Simulation summary

Compound, Space group, Case, Method, Result
Ti2NbIn, P4/mmm, -, r²SCAN, formation energy -0.21 eV per atom
fluorite-type F2Ra, -, "(110) face, 9.0-Å-thick slab", mBEEF, electron affinity 0.94 eV